formula  space group  system  theory  remark  result
Zr<sub>5</sub>Pt<sub>2</sub>In<sub>4</sub>  Pnnm, orthorhombic  (111) surface  r²SCAN  -  surface energy σ 1.51 J m-2
AlO  P6<sub>3</sub>/mmc, hexagonal  -  r²SCAN+rVV10  no self-trapped carrier was found  self-trapping energy of the hole polaron 0.00 eV